Simulation summary

We ran r2SCAN on LaMgGeSi [I41/amd] and found that its heat of formation is -0.7 eV atom⁻¹. When Al2IrO6 [P42/mnm] is calculated with a learned potential, on slabs that it relaxed and DFT didn't, the area-weighted surface energy of the Wulff shape (MLIP-relaxed slabs, no DFT relaxation) is 1.392 J/m2, the surface area share of the dominant form in the equilibrium morphology (slabs relaxed by ML potential, not DFT) is 61 %, the flatness of the equilibrium crystal shape from slabs relaxed with a machine-learning potential rather than DFT is 1, the Wulff shape elongation (MLIP-relaxed slabs, no DFT relaxation) is 1.76 and the Wulff particle sphericity Ψ (surface slabs relaxed by a machine-learning force field, not DFT) is 0.87. When Cs3P2 [C2/c] is calculated with r2SCAN+rVV10, the heat of formation is -0.5 eV atom⁻¹. When ordered Au3Cd0.5Zn1.5 [P2_1/m] is calculated with r2SCAN, the cell volume per atom is 17 Å^3/atom. When InAlSb2 [P-4m2] is calculated with HSE06, the theoretical energy gap is 1.2 eV. When a S interstitial in AlHg2AgSe4 [I-42m] is calculated with r2SCAN+rVV10, against HSE06's band edges, the depth of the donor charge transition level from the CBM is 0.60 eV and the deepest defect energy level (above the VBM or below the CBM, whichever is closer) is 0.38 eV. When ZrHf5C5 [Cm] is calculated with r2SCAN, the shear modulus G is 163 GPa and the E is 386 GPa. When Th5CSb3 [P6_3/mcm] is calculated with r2SCAN, the magnetization M is 0.0 μB/atom. We ran r2SCAN on MgLi2GeTe4 [I-4] and found that its cell volume per atom is 32 Å^3/atom. We ran r2SCAN on In11Ni15La2 [Cm] and found that its heat of formation is -0.2 eV atom⁻¹. When Mn4ZnSr7Sb4O24 [P1] is calculated with HSE06, the heat of formation is -2.2 eV atom⁻¹. We ran r2SCAN on the (0 1 0) surface plane of Cd2MgSe3 [Imm2] and found that its γ_surf is 0.4 J/m2. When a Cd monovacancy in ordered Cd0.8Zn0.2Te [R3m] is calculated with r2SCAN+rVV10, against HSE06's band edges, the deepest defect energy level (above the VBM or below the CBM, whichever is closer) is 0.72 eV. When Cr at the Bi position in SnBi12O20 [I23] is calculated with the study of a defect (r2SCAN, against HSE06's band edges), the defect formation energy for a midgap Fermi level, minimized over the allowed atomic chemical potentials is 1.65 eV. We ran r2SCAN on Ca at infinite dilution in Zr3MgN4 [I4/mmm] and found that its Ca solution enthalpy is -1.82 eV, its solution enthalpy ΔH_sol of Ca at the solid solubility limit is 0.36 eV and its V(cell with one Ca solute) − V(pristine cell) is 5.6 Å³. When cobalt aluminate spinel is calculated with r2SCAN+U, the frequency of the lowest Γ-point optical mode is 205 1/cm. When AgSn2As3 [Imm2] (no spin) is calculated with r2SCAN+rVV10, the heat of formation is 0.0 eV atom⁻¹. When the (001) surface of Hf2SnSb3 [Pmn21] is calculated with r2SCAN+rVV10, the γ_surf is 1.2 J/m2. When InRb2Ge4As7 [Cm] is calculated with HSE06, the theoretical energy gap is 0.1 eV. When the (1 1 0) surface plane of γ-Cd8Ag5 is calculated with r2SCAN, the work function Φ is 4.3 eV. We ran r2SCAN on Sn3Mg6Ba2 [P-62m] and found that its formation energy of the most stable exchange antisite pair is 0.82 eV. We ran r2SCAN on InBiSrBaO6 [F-43m] and found that its volumetric mass density is 7.23 g/cc, its decomposition energy (negative if stable) is 46 meV per atom and its cohesive energy (E_coh) is 4.66 eV atom⁻¹. When the (2-1-12) surface plane of Ir2CaO6 [P-31m] is calculated with r2SCAN, the γ_surf is 1.1 J/m2. When the (010) surface of Dy3Co2In2 [Cmmm] is calculated with r2SCAN, the r2SCAN molecular adsorption energy of H2 is -0.10 eV.